DFT results

Crystal & Symmetry & Functional & Result \\
\hline
Y2Rh3Zn & P63/mmc & r2SCAN meta-GGA & absolute value of eQV_zz/h at the zinc nucleus 14.9 MHz; highest pure quadrupole resonance frequency of zinc 4.46 MHz \\
MgRuIn & Cmcm, #63 & r2SCAN meta-GGA & absolute value of eQV_zz/h at the ruthenium nucleus 50.0 MHz; highest pure quadrupole resonance frequency of ruthenium 14.9 MHz; V$_{zz}$ at the In nucleus 9.19 ×10²¹ V/m²; EFG asymmetry (In) 0.45; absolute value of eQV_zz/h at the indium nucleus 172 MHz; highest pure quadrupole resonance frequency of indium 28.1 MHz \\
ScNbNi$_{6}$ & Pmm2, #25 & r2SCAN meta-GGA & absolute value of eQV_zz/h at the niobium nucleus 21.3 MHz; highest pure quadrupole resonance frequency of niobium 3.49 MHz \\
CoPt$_{2}$O$_{6}$ & P$\bar{3}$1m, #162 & r2SCAN+U & absolute value of eQV_zz/h at the oxygen nucleus 5.92 MHz; highest pure quadrupole resonance frequency of oxygen 1.74 MHz \\
La$_{2}$Ir$_{4}$Ge$_{3}$As & P$\bar{4}$m2, #115 & r2SCAN meta-GGA & absolute value of eQV_zz/h at the arsenic nucleus 45.7 MHz; highest pure quadrupole resonance frequency of arsenic 22.9 MHz \\
SrMnO(BO$_{3}$) & Pnma, #62 & r2SCAN+U & absolute value of eQV_zz/h at the manganese nucleus 34.3 MHz; highest pure quadrupole resonance frequency of manganese 9.55 MHz; V$_{zz}$ at the B nucleus 2.66 ×10²¹ V/m²; EFG asymmetry (B) 0.11; absolute value of eQV_zz/h at the boron nucleus 2.61 MHz; highest pure quadrupole resonance frequency of boron 1.31 MHz \\
Zr$_{6}$TiPd & I4/mmm, #139 & r2SCAN meta-GGA & absolute value of eQV_zz/h at the palladium nucleus 61.0 MHz; highest pure quadrupole resonance frequency of palladium 18.3 MHz \\
SrZnAl$_{3}$ & I$\bar{4}$m2, #119 & r2SCAN meta-GGA & absolute value of eQV_zz/h at the zinc nucleus 10.5 MHz; highest pure quadrupole resonance frequency of zinc 3.16 MHz \\
Sc$_{3}$HfZr$_{2}$N$_{6}$ & C2/m, #12 & r2SCAN meta-GGA & absolute value of eQV_zz/h at the zirconium nucleus 0.610 MHz; highest pure quadrupole resonance frequency of zirconium 0.182 MHz \\
Sc$_{2}$ZrFeCu$_{2}$Al$_{3}$ & Amm2, #38 & r2SCAN meta-GGA & absolute value of eQV_zz/h at the zirconium nucleus 9.08 MHz; highest pure quadrupole resonance frequency of zirconium 2.47 MHz; V$_{zz}$ at the Fe nucleus -4.34 ×10²¹ V/m²; EFG asymmetry (Fe) 0.42; V$_{zz}$ at the Cu nucleus -3.85 ×10²¹ V/m²; EFG asymmetry (Cu) 0.92 \\
V$_{4}$As$_{2}$N & Pbam, #55 & r2SCAN meta-GGA & absolute value of eQV_zz/h at the nitrogen nucleus 0.588 MHz; highest pure quadrupole resonance frequency of nitrogen 0.442 MHz \\
RbTlGeSe$_{2}$S & C2/m, #12 & r2SCAN+rVV10 & absolute value of eQV_zz/h at the sulfur nucleus 24.1 MHz; highest pure quadrupole resonance frequency of sulfur 12.7 MHz \\